Simulation summary

YCuMnGe2 (space group I-4m2), +1.5% uniaxial strain along [110], other dimensions held | HSE | lowest optical phonon frequency at Γ (imaginary shown as negative) 85.06 1/cm
monoclinic HfTi2Te3H6 (space group Cm, No. 8) | r²SCAN | highest phonon frequency at q = 0 for the cell used in the calculation 1312 1/cm | mixing energy relative to HfTeH2 and TiTeH2 in the R3m structure 8.607 meV/atom
cubic Na2Rh (space group Fm-3m, No. 225), at 2 GPa | GGA-PBEsol | volume 22.8 A^3/atom
monoclinic Pd2CoNi (space group C2/m, No. 12) | SevenNet-l3i5 (machine-learned potential) | modulus of rigidity (Hill average) 64.98 GPa | isotropic Young's modulus in the Voigt–Reuss–Hill (VRH) scheme 173.0 GPa | ν (Hill average) 0.331 | longitudinal wave speed cL in a polycrystal 5.039 km s⁻¹ | transverse acoustic velocity vT in polycrystalline form 2.532 km s⁻¹ | Debye temperature from elastic constants 354.8 K